compound  system  method  remark  binding energy of the solute–V_Ti pair at neighbouring sites (positive = bound) [eV]  Q − Q_self for the vacancy hop, with Ti as the self-diffusing atom (barrier difference less binding) [eV]
Re_Ti in a-TiSi  mean value over the sites sampled  RPBE on r2SCAN geometries  not checked against measurements; a learned potential made the glass; some hops differ from the host atom's; sites were chosen for an easy hop of the host's atom  -0.24  0.52
Re_Ti in a-Ti35Al15N50  mean value over the sites sampled  PBEsol on r2SCAN geometries  not checked against measurements; a learned potential made the glass; some hops differ from the host atom's; some hops don't start from their lowest state; sites were chosen for an easy hop of the host's atom  -0.09  0.37